Calculated properties

| Compound | Symmetry | Theory | Bulk elastic modulus [GPa] | measured |
|---|---|---|---|---|
| Hf2 Pt1 W1 | No. 65 | PET-OMat-S (machine-learned potential) | 178 | - |
| Mo1 Pd2 Pt2 W1 | No. 25 | PET-OMat-S (machine-learned potential) | 242 | - |
| Bi1 Cs1 Sr1 | No. 129 | MACE-MPA-0+D3(BJ) (machine-learned potential) | 16 | - |
| Fe3Ni5 | Cmmm | PET-OMat-S (machine-learned potential) | 164 | - |
| chalcopyrite CuInSe2 | - | PET-OMat-S (machine-learned potential) | 54 | bulk modulus = 62 GPa (chalcopyrite) |
| Co2 Fe2 Mn3 | No. 160 | MEAM (force field) | 168 | - |
| Bi1 Ga2 Sr5 | No. 140 | hybrid DFT (HSE06) | 25 | - |
| La1 Rh1 Si2 | No. 11 | PET-OMat-S (machine-learned potential) | 108 | - |
| VCrIrSi | F-43m | SOGGA | 284 | - |
| In1 Se2 Y1 | No. 160 | MACE-MPA-0 (machine-learned potential) | 30 | - |
| ScPt4Au | F-43m | MACE-MPA-0 (machine-learned potential) | 173 | - |
| Al8 Co3 Cu2 Ni2 Pt1 | No. 107 | MACE-MPA-0 (machine-learned potential) | 168 | - |